First-principles data

* Ag2HgSiS2Te2 (C2): PBEsol cell volume per atom 26 Å^3/atom
* Ti7W5 (Cmmm), +3% biaxial strain in the (001) plane: r2SCAN near-Fermi-level density of states (DOS, window half-width ≈ 0.4 eV) 1.361 states/eV per atom, energy relative to the unstrained structure 19.11 meV/atom, mean biaxial stress (tension positive) 6.452 GPa